| Compound | Symmetry | System | Functional | Remark | Seebeck coefficient (1e+18 cm⁻³ doping, 600 K) [μV K⁻¹] | Seebeck coefficient (1e+19 cm⁻³ doping, 600 K) [μV K⁻¹] | Seebeck coefficient (1e+20 cm⁻³ doping, 600 K) [μV K⁻¹] | Seebeck coefficient (1e+21 cm⁻³ doping, 600 K) [μV K⁻¹] |
|---|---|---|---|---|---|---|---|---|
| monoclinic LiH3As2O7 | C2/m | p-type transport | HSE06 with spin–orbit coupling | The holes are so heavy that they may hop rather than move in bands, which the calculation assumes | 834 | 636 | 438 | 246 |